{"compound": "KSnAs", "space_group": "P63mc", "method": "G0W0@r²SCAN (with r²SCAN's spin-orbit coupling added)", "theoretical min. direct gap (G0W0, incl. SOC) [eV]": 1.38, "theoretical G0W0+SOC direct–fundamental gap difference [eV]": 0.00}
{"compound": "VNi2Ir", "space_group": "Pmmn", "method": "r²SCAN, from the Fermi surface", "direction-averaged plasma frequency [eV]": 2.57}
{"compound": "InK2S4Tl", "space_group": "I-42m", "method": "r2SCAN", "mass density [g/cc]": 4.19, "energy relative to the most stable decomposition products [meV atom⁻¹]": 16, "cohesive energy (E_coh) [eV/atom]": 3.21}
{"compound": "CsHgSbSe3", "space_group": "Cmc2_1", "method": "r²SCAN+rVV10", "min. optical phonon freq. (Γ point) [1/cm]": -58, "wavenumber of the highest vibrational mode at the Brillouin zone center with TO–LO splitting [1/cm]": 217}